Computed values

Within r2SCAN meta-GGA, V_O defect in amorphous In-Ga-Zn oxide, In/Ga/Zn = 2/1/3 (mean for oxygen sites bound to 3 In) (remark: a learned potential made the glass; not checked against measurements) is found to have an energy relative to the average O site, charge +2 of 0.20 eV.
Within LAK on r2SCAN geometries, a Ga atom (bonded to 4 O; 3.59 Å from the defect) at interstitial H (charge -1; as H on metal; nearest metals Ga at 1.6 Å, Zn at 1.8 Å, Ga at 3.0 Å, Ga at 3.3 Å and Zn at 3.4 Å) in a-InGaZnO (In:Ga:Zn = 1:3:2) (remark: such values missed their lab check; a learned potential made the glass; usually not the lowest form at this charge) is found to have a ⁷¹Ga C_Q of -19.7 MHz.
MoO(OH)I2* dissociation into MoOI2* and OH* on Mo(111) was studied in harmonic transition-state theory on optB88-vdW//rev-vdW-DF2 (remark: the same calculation in rev-vdW-DF2 missed its lab check on barriers; a bond is so stretched that an adsorbate may be little more than its pieces; the barrier may be far too high, as the path may not begin at the reactant's lowest pose; only an estimate, as no saddle converged), where its log10 of the reverse reaction rate per site in s⁻¹ at unit coverages and 300 °C equals 5.0.
The etch step (*O)2SiF2 + CH3F(g) → (*O)SiF3 + *OCH3 (CH3F breaking the Si-O back bond) on α-quartz SiO2(0001) slab at a geminal hydroxyl coverage of 9.7 OH/nm² (periodic slab with a lateral area of 1.44 nm²) was studied in HSE06-D3(BJ)//r2SCAN+rVV10, where its calculated thin-slab bandgap (before the etch step, surface states included) equals 7.41 eV, its highest occupied orbital energy of the initial slab on the absolute vacuum scale equals -9.11 eV, its position of the slab's lowest empty level prior to reaction, with the vacuum level set to zero equals -1.70 eV and its calculated thin-slab energy gap with the products still on the surface, taking surface states into account equals 7.21 eV.